Calculated properties

## lanthanum aluminum silicide LaAl2Si2 [P-3m1]
PET-OMAD-S (machine-learned potential) results
frequency of the lowest Γ-point optical mode (negative values denote imaginary frequencies): 123.1 cm⁻¹

## Y-Ru-Ni compound Y2RuNi3 [R-3m]
DFT (r2SCAN) results
frequency of the lowest Γ-point optical mode (negative values denote imaginary frequencies): 106.5 cm⁻¹

## delta-GaSe [P63mc], -1% uniaxial strain along [1-100]
rVV10 results
frequency of the lowest Γ-point optical mode (negative values denote imaginary frequencies): 12.05 cm⁻¹

## Ag2CdPbSe2Te2 [Fmm2]
DFT (PBEsol) results
frequency of the lowest Γ-point optical mode (negative values denote imaginary frequencies): 29.24 cm⁻¹

## Hf-Nb-Sn compound HfNb3Sn2 [Amm2]
PET-OMat-S (machine-learned potential) results
frequency of the lowest Γ-point optical mode (negative values denote imaginary frequencies): 75.24 cm⁻¹

## GaSn3C3N [Pm]
DFT (PBEsol) results
frequency of the lowest Γ-point optical mode (negative values denote imaginary frequencies): 95.69 cm⁻¹

## ZrIn2Al [I-4m2]
SevenNet-0 (machine-learned potential) results
frequency of the lowest Γ-point optical mode (negative values denote imaginary frequencies): 72.40 cm⁻¹

## Y3Au2Ga [P4/mmm]
HSE12s results
frequency of the lowest Γ-point optical mode (negative values denote imaginary frequencies): 48.35 cm⁻¹

## Y2S3 [P-3m1]
SevenNet-0 (machine-learned potential) results
frequency of the lowest Γ-point optical mode (negative values denote imaginary frequencies): 87.31 cm⁻¹

## CrSiTe3 [R-3], +1.6% uniaxial strain along [1-100]
rVV10 results
frequency of the lowest Γ-point optical mode (negative values denote imaginary frequencies): 75.43 cm⁻¹

## cadmium zinc telluride Cd2ZnTe3 [Cmc21]
Stillinger-Weber (force field) results
frequency of the lowest Γ-point optical mode (negative values denote imaginary frequencies): 43.57 cm⁻¹

## Ru-Cu-Al compound RuCu2Al [F-43m]
DFT (LDA) results
frequency of the lowest Γ-point optical mode (negative values denote imaginary frequencies): 184.2 cm⁻¹

## Ba2NF [R-3m]
r2SCAN+D4 results
frequency of the lowest Γ-point optical mode (negative values denote imaginary frequencies): 56.73 cm⁻¹

## Nb-Rh-Ag compound NbRhAg2 [P4/mmm]
PET-OMAD-S (machine-learned potential) results
frequency of the lowest Γ-point optical mode (negative values denote imaginary frequencies): 84.06 cm⁻¹

## ordered Al2CS0.5Se0.5 [I-4], +1.8% shear strain between [100] and [001]
DFT (r2SCAN) results
frequency of the lowest Γ-point optical mode (negative values denote imaginary frequencies): 173.7 cm⁻¹
average ε∞: 6.326
directionally averaged long-wavelength refractive index: 2.515

## Co2SiGe2 [P-3m1]
HISS results
frequency of the lowest Γ-point optical mode (negative values denote imaginary frequencies): 153.5 cm⁻¹